With LDA, we obtain for ordered PbS0.2Te0.8 (space group R-3m) (remark: doubtful: it includes the strain energy of another functional's geometry) a ΔE_f of -0.37 eV atom⁻¹.

Calculations on scandium oxyiodide (space group C2/m) with r2SCAN+D3(BJ) yield a ΔE_f of -2.96 eV atom⁻¹.